Rhodium on the silicon site in β-silicon nitride (site fraction 1/18) was studied in HSE06, where its substitution energy equals 7.26 eV. Mg6RhAg2 (P-3m1) was studied in PET-MAD-S 1.6 (machine-learned potential), where its volume equals 18.2 Å³ per atom. An atomically thin sheet of 1T-hafnium diselenide (P-3m1, #164) (number of layers: 2) was studied in PET-MAD-S 1.6+D3(BJ) (machine-learned potential), where its cleavage energy equals 0.34 J/m². Within PBEsol, Ga3RhSc3Si2(10-10) (P-62m, #189) (11.3 Å thick) is found to have a theoretical band gap of 0.00 eV. The (10-11) surface of SrAg2Te2 (P-3m1) (7.1 Å film) was studied in HISS, where its electron affinity equals 2.70 eV. PtTl2Cl5Br (I4mm, #107) was studied in MACE-MPA-0 (machine-learned potential), where its bulk modulus equals 8 GPa. Within HSE06, tricalcium tungstate (R-3, #148) is found to have a lattice constant a of 9.354 Å and a lattice constant c of 10.99 Å. Cs5HBr4(110) (I4/mmm, #139) (10.7 Å thick) was studied in r2SCAN, where its surface energy equals 0.09 J/m². Within vdW-DF3-opt2, InYS2 (R3m, #160) is found to have a volume of 25.4 Å³ per atom. Within LDA, In3Sc2 (P4/m, #83) (remark: doubtful: it includes the strain energy of another functional's geometry) is found to have a formation energy of -0.48 eV per atom. A (100)-oriented film of CaRbCsCl4 (thickness ≈ 8 Å, Cd substituted for the outermost Ca) was studied in r2SCAN, where its ionization energy equals 6.27 eV. Within r2SCAN+rVV10, chromium on the titanium site in rock-salt titanium nitride (Fm-3m, #225) (site fraction 1/16) is found to have a density of states within about 0.4 eV of the Fermi level of 0.394 states/eV per atom, a spin polarisation near the Fermi level of 2.34 % and a largest spin moment on one atom of 2.333 μB. ScTeSe (Cmcm) was studied in LDA, where its density of states within about 0.2 eV of the Fermi level equals 0.303 states/eV per atom. Al2Cu4Y (I4/mmm, #139) was studied in PET-OMat-S (machine-learned potential), where its lowest optical phonon at the zone centre (negative if imaginary) equals 109.5 cm⁻¹. A neutral Pd interstitial in Pd3S4 (Fd-3m) (56-atom cell) was studied in AM05, where its density of states within about 0.4 eV of the Fermi level equals 0.459 states/eV per atom. ScClI2 (C2/m, #12) was studied in r2SCAN+D3(BJ), where its theoretical smallest direct gap equals 2.342 eV. Cl substituting for S (site 1 of 2) in Ag2CdSnS3Se (Cm) (8.33% Cl) was studied in PBEsol, where its theoretical widest gap near the Fermi level equals 0.332 eV and its theoretical gap between filled and empty levels equals 0.000 eV. Within SevenNet-0 (machine-learned potential), RuCaSrBaO6 (F-43m, #216) (remark: not the ground state) is found to have a formation energy of -2.19 eV per atom. A (10-10)-oriented film of Ni2ZrSi (thickness ≈ 10 Å, indices referred to the ordered cell) was studied in optB88-vdW, where its work function equals 3.82 eV. Within r2SCAN, ZrSc2Sn (P4/mmm) is found to have a density of states within about 0.4 eV of the Fermi level of 1.274 states/eV per atom, a shear modulus (Hill average) of 38.36 GPa, a Young's modulus (Hill average) of 99.24 GPa, an energy of mixing from Sc3Sn and Zr3Sn in the Pm-3m structure of 10.52 meV/atom, a Poisson's ratio (Hill average) of 0.293 and a longitudinal speed of sound in a polycrystal of 4.871 km/s. The (001) surface of PdNi2P (Cmcm) (13.0 Å film) was studied in r2SCAN+rVV10, where its surface energy equals 2.38 J/m². Within LDA+U, plutonium trichloride(0001) (P63/m, #176) (8.3 Å thick) (remark: doubtful) is found to have a work function of 6.12 eV. Na3AsS4 (Pmn21) was studied in mTASK, where its median energy of the optical transitions equals 10.07 eV. Within r2SCAN, Pt4RhCuTi6 (I4/mmm, #139) is found to have a transverse speed of sound in a polycrystal of 2.490 km/s and an elastic Debye temperature of 337.7 K. Within vdW-DF-C09, PdRh4Ta5(101) (P4/mmm, #123) (5.6 Å thick) (remark: doubtful) is found to have a density of states within about 0.2 eV of the Fermi level of 0.995 states/eV per atom. Within LDA, MnB (Cmcm) is found to have a density of states within about 0.2 eV of the Fermi level of 0.452 states/eV per atom, a mean Fermi velocity of 3.107 10⁵ m/s, a spin polarisation near the Fermi level of 7.99 % and a largest spin moment on one atom of 1.994 μB. Molybdenum on the gallium site in Ga2S2Te (I41md, #109) (site fraction 1/16) was studied in DD-RSH-CAM (remark: doubtful: the run may have ended in a false, metastable or unconverged electronic or spin state), where its theoretical widest gap near the Fermi level equals 1.776 eV, its theoretical gap between filled and empty levels equals 1.776 eV, its net spin moment of the cell equals 1 μB and its largest spin moment on one atom equals 0.876 μB. Antimony on the tin site (3-fold site) in Sn4Zn2Sr3 (C2/m, #12) (site fraction 1/12) was studied in PBEsol, where its lattice constant a equals 11.94 Å, its lattice constant b equals 4.663 Å, its lattice constant c equals 9.046 Å, its mean distance from the doped site to its 3 nearest neighbours equals 2.987 Å and its change in volume per atom equals 0.094 %. Within BEEF-vdW, NiFeSe4(010) (P21/c, #14) (11.6 Å thick) is found to have a theoretical band gap of 0.00 eV. Within HSE06, a neutral Mg vacancy in SrMg2Sn4 (P-1) (28-atom cell, from the pure elements) (remark: doubtful: it includes the strain energy of another functional's geometry) is found to have a formation energy of 0.59 eV. Within HSE06, Cd substituting for Au in La3AuGa3Ge2 (P31m) (1 in 6) is found to have a density of states within about 0.4 eV of the Fermi level of 0.363 states/eV per atom. Bi2Rh (P21/c, #14) was studied in r2SCAN+SOC (remark: doubtful: it includes the strain energy of another functional's geometry), where its formation energy equals -0.16 eV per atom.